{"compound": "zinc selenide", "space_group": "P63/mmc", "method": "r2SCAN+D3(BJ)", "energy relative to zinc blende [meV atom⁻¹]": 311.6}
{"compound": "BN", "space_group": "P63/mmc", "method": "DFT (PBEsol)", "energy relative to zinc blende [meV atom⁻¹]": 1702}
{"compound": "wurtzite cadmium telluride", "method": "RPBE", "energy relative to zinc blende [meV atom⁻¹]": 4.26}
{"compound": "6H-silicon carbide", "space_group": "P63mc", "system": "initial space group P63mc, form 2", "method": "DFT-LDA", "energy relative to zinc blende [meV atom⁻¹]": -1.08}